With DD-PBE0 on HSE06 geometries, we obtain for osmium on the titanium site in rutile TiO2 (charge +3, spin 1/2, about D2h symmetry, nucleus: Ti with 6 O at 1.85 to 2.07 Å, 3.07 Å from the atom with the most spin, mean of 2 alike) (remark: not checked against measurements; the sign means little, as η is near 1) a CQ(⁴⁷Ti) of 11.5 MHz.